When TlGdP2S6 (space group P2_1, #4) is calculated with r²SCAN+rVV10, the atomic volume is 23.3 Å^3/atom.